Simulation summary

Calculations on a vacancy of O in HfSiO4 [I41/amd] (charge +2, atom: O with 2 Si at 1.65 to 1.76 Å and 1 Hf at 2.29 Å, 4.2 Å from the defect) with PBEsol ΔSCF on r2SCAN geometries (remark: such values missed their lab check) yield an O 1s core-level shift relative to the perfect crystal of 1.69 eV.